DFT results

bare Cu(111) versus methylated amorphous SiO₂ (SiOCH model) with 2.8 Si-CH₃ per nm² and 1.4 OH per nm², initial uptake of bis(ethylcyclopentadienyl)ruthenium after the inhibitor (diethylamino)trimethylsilane (100 Pa; a layer with a one-molecule gap in each cell wherever it stays, which leaves SiOCH with none), P_prec = 10 Pa; transition-state theory on optB88-vdW//r2SCAN+rVV10 (no better than guessing on published processes) (remark: r2SCAN+rVV10 missed its lab check on sticking probabilities; first steps on ideal surfaces, not a film's selectivity; one patch of a glass that a learned potential made; the limits are for a further step that takes 1 s or no time; the slab may have a lower form; this approach missed its lab check on selectivity; uptake on Cu(111) may be too high; uptake on SiOCH may be too high); lower limit of log10 of the uptake-rate ratio Cu(111)/SiOCH at 150 °C: 9.4; lower limit of log10 of the uptake-rate ratio Cu(111)/SiOCH at 250 °C: 9.8; lower limit of log10 of the uptake-rate ratio Cu(111)/SiOCH at 350 °C: 7.6; maximum log10 ratio of uptake rates, Cu(111) over SiOCH, at 150 °C (upper bound): 18.1; maximum log10 ratio of uptake rates, Cu(111) over SiOCH, at 250 °C (upper bound): 13.2; maximum log10 ratio of uptake rates, Cu(111) over SiOCH, at 350 °C (upper bound): 10.4